[r2SCAN+rVV10 on rescaled r2SCAN geometries] OsAl in Pm-3m, Br in an interstitial position, in 1 bar HBr + 1 bar H2, provided no compound precipitates (remark: not checked against measurements; the small cell strains the interstitial, raising its energy): log₁₀ ceq (dissolved Br atoms per host atom, T = 100 °C) = -123.3, log₁₀ ceq (dissolved Br atoms per host atom, T = 400 °C) = -70.8, log₁₀ ceq (dissolved Br atoms per host atom, T = 800 °C) = -46.4
[RPBE//rev-vdW-DF2] HCHO* → CH2* + O* on Mo(110) precovered with 2.9 (CH3)3CN/nm², supercell area of 1.75 nm² (remark: not checked against measurements): reaction energy relative to isolated adsorbed species, without coadsorbate interactions = -1.64 eV
[rev-vdW-DF2] reaction CH3OH* → CH3* + OH* on Rh(111) precovered with 1.3 acac per nm², 1.57 nm² cell, acac: acetylacetonate (remark: this method missed its lab check on clean surfaces' barriers; the clean surface's cell may differ in width): coverage-induced shift of the transition-state energy from its clean-surface value, both relative to the gas phase = -0.07 eV
[TASK] near-interface Mo vacancy in the amorphous SiO2/monolayer MoS2 stack, depth 3.1 Å in the MoS2 monolayer from interface 2, 6 S neighbours (remark: one site in one model; one charge is only metastable; includes a wider rearrangement of the stack; the carrier is trapped on other atoms nearby; not converged with the cell's size; the same calculation in HSE06 missed its lab check): energy separation from the monolayer MoS2 VBM up to the (+1/0) transition level = -0.10 eV
[r2SCAN on HSE06 geometries] ZnO, complex of a Cu dopant on a Zn site and a Ga dopant on a Zn site, charge +1, spin 1/2, about C1 symmetry, nucleus: Ga with 4 O at 1.84 to 1.87 Å, part of the defect, 3.37 Å from the atom with the most spin (remark: rough, as it's sensitive to the k-mesh; the isotropic part lacks core polarization; in a test radical the isotropic part was over 25% off the all-electron value): gallium-69 contact hyperfine constant = -3.66 MHz, axial hyperfine coupling constant b of ⁶⁹Ga (with A∥ = a + 2b) = 0.42 MHz
[r2SCAN+rVV10] clean monoclinic ZrO2(-111) surface, band of the antisymmetric Zr-O stretch of O bonded to Hf and three Zr (mixed with the Zr-O stretch of O bonded to Hf and two Zr; one mode per cell) at the reacting site after the step HfCl3* → HfCl2* + Cl* (earlier: HfCl4 dissociates at its bond to Cl), 1.3 nm² surface cell (remark: such values missed their lab check in r2SCAN+rVV10; the product may have lower forms; less sure, as it couples to atoms that were held): harmonic wavenumber = 535 cm⁻¹
[HSE06] Si vacancy near the interface of nitrided SiO2 on the polar faces of 4H-SiC, 3.8 Å into the 4H-SiC from interface 2, the C face, (000-1), of 4H-SiC against nitrided SiO2, at a site bonded to 4 C, Fermi level at the VBM of 4H-SiC, against Si (remark: one site in one model; the defect moves or rebonds away from this site; not checked against measurements): E^f (q = 0) = 7.40 eV
[LAK on r2SCAN geometries] amorphous In-Zn oxide (In:Zn = 2:1), In atom (with a share of the trapped electrons; neighbours O at 2.13, 2.15, 2.18 and 2.20 Å; nearest metal In at 2.81 Å; 4.08 Å from the defect) at interstitial H (charge -1; as a hydroxyl; nearest metals In at 2.4 Å, In at 2.5 Å, In at 2.6 Å, Zn at 2.6 Å and In at 2.9 Å) (remark: such values missed their lab check, which had only other elements; a learned potential made the glass; the structure isn't a minimum in HSE06; it may ionize in a larger cell; metals trap two of the electrons, and in HSE06 such forms are almost never as stable as charge +1; includes a lasting rearrangement of the glass): ¹¹⁵In C_Q = 206 MHz, EFG tensor asymmetry = 0.34
[HSE06] GaAlSb2 in P-4m2, B dopant on an Al site, atomically ordered alloy, each species in equilibrium with its pure elemental phase (remark: not checked against measurements): defect formation energy at mid-gap = 1.95 eV, preferred defect charge q with the electron chemical potential at mid-gap = 0.00 e, formation energy at the VBM for charge state 0 = 1.95 eV
[r2SCAN on HSE06 geometries] sinoite (Si2N2O), complex of a B dopant on a Si site and a C dopant on a N site, charge -1, spin 1/2, about C1 symmetry, nucleus: C with 1 B at 1.63 Å and 2 Si at 1.81 Å, part of the defect and with the most spin (remark: in a test radical the isotropic part was over 25% off the all-electron value): ¹³C Fermi contact term a = 117 MHz, dipolar ¹³C hyperfine coupling constant T (A∥ = a_iso + 2T) = 68.0 MHz
[PBEsol] Ni on the Sc sublattice at the Σ5 (310)[001] symmetric tilt GB of Cu3Au-type Al3Sc, 1 solute atom per 1.06 nm² (remark: not checked against measurements; the solute relaxes over 1 Å off that site): segregation energy at the most stable site, relative to a substitutional site in bulk Al3Sc (negative = favorable segregation) = -1.09 eV
[HISS] GaN, complex of an In dopant on a Ga site and H in an interstitial position, N↑ − N↓ equivalent to 1 μB at q = 0 and 0 μB at q = -1, higher-lying local minimum at q = 0 (remark: one charge is never the lowest (negative U); the pair isn't bound at some charges): offset ΔQ of the potential energy curve minima for charge states 0 and -1 = 2.11 amu^½ Å, largest atom displacement on changing charge state, 0/-1 = 0.27 Å
[PBEsol on HSE06 geometries] HfO2 in Pca21, F on O's site next to Ti on Hf's site, charge 0, spin 1/2, on the O site with 3 Hf at a mean 2.10 Å, about C1 symmetry, nucleus: O with 1 Ti at 2.09 Å and 3 Hf at 2.11 to 2.21 Å, 2.09 Å from the atom with the most spin (remark: the electron may be partly the host's own): ¹⁷O isotropic hyperfine coupling constant = 2.59 MHz, ¹⁷O anisotropic HFCC A_aniso (A∥ = A_iso + 2A_aniso) = -1.57 MHz, ¹⁷O NQCC = -1.15 MHz, atomic spin population (Voronoi partitioning) = 0.005 electrons
[LAK on r2SCAN geometries] amorphous multicomponent oxide with In, Ga and Zn cations in a mole ratio of 1:1:4, Ga atom (bonded to 4 O; 3.30 Å from the defect) at an O vacancy with one H 3.4 Å away (charge -1; as H on metal; the missing O was bonded to 1 Ga and 2 Zn; the metals nearest to the vacant site are Zn at 1.6 Å, Zn at 1.7 Å, Zn at 2.1 Å, Zn at 2.2 Å and Zn at 3.3 Å) (remark: such values missed their lab check; a learned potential made the glass; it may ionize in a larger cell; metals trap two of the electrons, and in HSE06 such forms are almost never as stable as charge +1; includes a lasting rearrangement of the glass): ⁷¹Ga quadrupole coupling constant (C_Q) = -7.5 MHz
[binary-encounter-Bethe (BEB) theory on G0W0 levels//ωB97X-D3(BJ)] gaseous GeCl2(OiPr), name: dichloro(isopropoxo)germanium (remark: not checked against measurements): peak position of the electron-impact ionization cross section = 72 eV
[r2SCAN] polar Pca2₁ ZrO2 containing La on 6.25% of cation sites together with compensating O-site vacancies on 1.56% of O sites, in-plane cell vectors of the polar phase's (111) plane scaled by -1% biaxial strain, own orientation of lowest energy, one special quasi-random Zr30La2O63 cell (remark: not checked against measurements): total energy relative to the ferroelectric orthorhombic (Pca2_1) film = 0.0 meV per formula unit
[DD-PBE0 on HSE06 geometries] wurtzite AlN in P63mc, Ti on Al's site next to Zr on Al's site, charge 0, spin 1, about Cs symmetry, nucleus: Zr with 5 N at 2.03 to 2.70 Å, part of the defect, 2.81 Å from the atom with the most spin (remark: hardly checked against measurements for such a metal; the ground state is unsure; much of the isotropic part may be the PAW potential's error; the isotropic part is numerically unsure by about 3 MHz; the orbital term is left out, and may be large; the isotropic part lacks core polarization): isotropic hyperfine parameter a for zirconium-91 = 14.9 MHz
[r2SCAN with HSE06 band edges] InAl3P4 in P-43m, Mo in an interstitial position, atomically ordered alloy, each species in equilibrium with its pure elemental phase (remark: a lower state may be missing; not checked against measurements): defect formation energy at mid-gap = 3.11 eV, preferred defect charge q with the electron chemical potential at mid-gap = 1 e
[HSE06] ZrSiO4 in I41/amd, N on O's site next to N on O's site, charge -1, spin 1/2, about C1 symmetry, nucleus: Zr with 7 O at 2.12 to 2.35 Å and 1 N at 2.19 Å, 4.77 Å from the atom with the most spin (remark: this charge is never the stable one): e²qQ/h (⁹¹Zr) = 19.9 MHz, asymmetry parameter of the electric-field-gradient (EFG) tensor = 0.88, atomic spin population (Voronoi partitioning) = 0.010 electrons, spin-up minus spin-down s occupation in the atom's PAW sphere = 0.002 electrons, PAW-sphere p spin population of the atom = 0.001 electrons, atomic d spin population ρd (PAW sphere) = 0.006 electrons
[RPBE] Co diffusion along the coincidence interface of Cu(111) with N-terminated wurtzite AlN(000-1), matched at 13:9 surface cells, rotated by 13.9°, AlN strained by -2.2% and -2.2% (remark: the same calculation in r2SCAN missed its lab check; an idealized interface; the cell's two interfaces act on each other across the thin layer): energy of Co in the substitutional position above its ground-state configuration there = 0.00 eV, relative energy of the substitutional Co–vacancy pair on Cu sites, referenced to the most stable Co state there = 0.14 eV, relative energy of the Co interstitial or interstitialcy, referenced to the most stable Co state there = 0.18 eV
[r2SCAN] NbAl3 in I4/mmm, D022 structure, [100] tensile loading, all other stress components relaxed to zero: d(Nb–Al) of the most stretched bond at tensile strain ε = 0% = 2.875 Å, d(Nb–Al) of the most stretched bond at tensile strain ε = 1% = 2.887 Å, d(Nb–Al) of the most stretched bond at tensile strain ε = 2.5% = 2.906 Å, d(Nb–Al) of the most stretched bond at tensile strain ε = 5% = 2.940 Å, d(Nb–Al) of the most stretched bond at tensile strain ε = 7.5% = 2.976 Å, d(Nb–Al) of the most stretched bond at tensile strain ε = 10% = 3.013 Å
[PBEsol] polar orthorhombic (Pca21) HfO2 with Y on 12.5% of the cation sites and compensating vacancies on 3.12% of the O sites, (111) film at 0% biaxial strain, one quasi-random Hf28Y4O62 cell, lowest unconstrained path found for polarization reversal in 32 formula units (remark: not checked against measurements): ΔEsw (switching barrier) = 33.8 meV per formula unit
[r2SCAN] Ru substituting for Ti at the coincidence interface of C54 TiSi2(001) with Si-terminated 3C-SiC(111), most stable site, one solute atom per 0.59 nm², matched at 3:7 surface cells, rotated by 10.7°, SiC strained by 1.6% and 1%, with a the shortest axis and c the longest (remark: an idealized interface, with no sites tried inside the SiC): smallest Ru-Si spacing around the Ru solute = 2.36 Å, smallest Ru-Ti spacing around the Ru solute = 3.01 Å, Bader partial charge of the Ru impurity atom = -1.00 e, Hirshfeld-projected local moment on the Ru impurity atom = 0.00 μ_B, V_Vor(Ru solute) = 13.7 Å³
[r2SCAN] Si vacancy with added 3 H near the interface of HfO2/SiO2 on Si(001), depth 3.0 Å in the Si, upper (001) face against SiO2, interface 1 (remark: one site in one model; the same calculation in HSE06 missed its lab check): defect level (+1/0) above EV of silicon = 0.07 eV, defect level (0/-1) above EV of silicon = 0.72 eV
[LAK on r2SCAN geometries] amorphous InZnO_x (In/Zn = 1/2), O atom (bonded to 2 In and 2 Zn; 3.21 Å from the defect) at interstitial H (charge -1; as H on metal; nearest metals Zn at 1.7 Å, Zn at 1.8 Å, In at 2.9 Å, Zn at 3.0 Å and Zn at 3.2 Å) (remark: such values missed their lab check; a learned potential made the glass; usually not the lowest form at this charge): ¹⁷O NMR quadrupolar coupling parameter C_Q = 1.14 MHz
[optB86b-vdW] a parallel bilayer of WSi2N4 sliding from AbBcBbA BcCaCcB to AbBcBbA CaAbAaC stacking, under a vertical pressure of 1 GPa, sites lettered from the bottom, anions in capitals (remark: not checked against measurements; this method probably binds layers somewhat too strongly): barrier to relative in-plane translation of the layers = 15.49 meV per unit cell, sliding energy barrier per unit area = 2.115 meV/Å²
[PBE0-D3(BJ) on r2SCAN+rVV10 geometries] Na2Si2O5 in non-crystalline form, one H2 molecule, at one cell's bottleneck, in a ring of 2 Na, 3 Si and 5 O atoms, centred 2 Å from the nearest atom of the undisturbed glass, closest contact H to O 2.15 Å (remark: not checked against measurements; a learned potential made the glass; a lower path may be missing): permeation energy barrier ΔE_perm (top of the easiest pathway through the glass, with the free gas as zero) = 0.74 eV, diffusion activation energy ED (maximum along the most favourable pathway through the glass, measured from the most stable site) = 0.95 eV
[rev-vdW-DF2] the reaction HfBr2* + H* → HfBr* + HBr* on Si-terminated HfSi(210) (axes b < c < a) (remark: this method puts whole depositions too far uphill): reaction energy relative to isolated adsorbed species, without coadsorbate interactions = 2.50 eV
[ωB97M-V//ωB97X-D3(BJ)] gaseous PdH(hfac), name: (hexafluoroacetylacetonato)hydridopalladium: Pd 4d component of the MO hosting the attached electron after geometry relaxation of the anion = 43 %, H 1s component of the MO hosting the attached electron after geometry relaxation of the anion = 25 %, Pd 5s component of the MO hosting the attached electron after geometry relaxation of the anion = 16 %, O 2p component of the MO hosting the attached electron after geometry relaxation of the anion = 5 %, proportion of the added electron's orbital lying outside the occupied shells of the free atoms at the optimized anion geometry = 10 %, RMS radius of the excess-electron orbital in the relaxed anion = 1.7 Å
[r2SCAN] amorphous InGaZnO4 quenched at 3 K/ps, In atom (bonded to 5 O; 3.04 Å from the defect) at interstitial H (charge +1; as a hydroxyl; nearest metals Ga at 2.3 Å, Ga at 2.6 Å, In at 2.8 Å, Zn at 2.9 Å and In at 3.0 Å) (remark: not checked against measurements; a learned potential made the glass; includes a lasting rearrangement of the glass; without the cell's charged background, about 0.2 eV higher per unit of positive charge; with the core hole its sign may differ): initial-state chemical shift of the In 1s binding energy from its mean in the defect-free film = -0.05 eV, In 1s BE shift (initial state only, same atom, defective minus pristine) = 0.05 eV
[LC-ωPBE-D3(BJ)/SMD//B3LYP-D4] aqueous oxidation of the Si-Si bond of SiH2-SiH2 in the ring SiH2(SiH2)4 (a cluster model of amorphous silicon) by peracetic acid, 3 additional explicit water molecules, 1 M etchant, stepwise oxidation (remark: this method missed its lab check; the change with temperature is unreliable): log10(k_Eyring/s⁻¹) per bond at 80 °C with 1 mol/L etchant = -6.7
[LAK on r2SCAN geometries] heavily doped GaSb (F-43m) with 1.56% substitution of Ga by Cd ([Cd] = 2.7×10²⁰ cm⁻³), neutral dopant repeated periodically, cell clamped at the dopant-free r2SCAN+rVV10 lattice, SO coupling ignored (remark: the same calculation in HSE06 missed its lab check): doping-induced increase in optical bandgap = 0.278 eV, optical (conductivity) effective mass of holes = 0.321 mₑ, plasma energy Ep without background dielectric screening = 1.09 eV